DFT results

1. single Zr atom on freestanding 1T-TiS₂ monolayer with one S vacancy in the top S layer, at the energy maximum along the penetration reaction coordinate: r2SCAN+rVV10 E_def(sheet) 5.83 eV